Computed values

BaBi2O6 (space group P-31m), interstitial Au atom (Au_{i})
functional: the study of a defect (r2SCAN, against HSE06's band edges)
energy of formation of the defect with the Fermi energy at the gap centre, in the growth limit that favours it: 0.58 eV
mid-gap formation enthalpy ΔHf of the Au interstitial (Δμ_Au = 0 relative to the element): -0.13 eV